First-principles data

CsBiSTe [R3m], neutral S vacancy, 28-atom cell, from the pure elements by r2SCAN+D3(BJ) => E_f 2.7 eV
H2MnAsO5 [C2/c], neutral H vacancy, 36-atom cell, from the pure elements by r2SCAN (remark: not the ground state; doubtful: it includes the strain energy of another functional's geometry) => E_f 1.7 eV